DFT results

monoclinic Bi3Sn2Hg2As (C2, No. 5); r²SCAN (remark: doubtful: the cell and its end members may not have kept one structure); energy of mixing from HgSnAs2 and HgSnBi2 in the I-42d structure: -1.124 meV/atom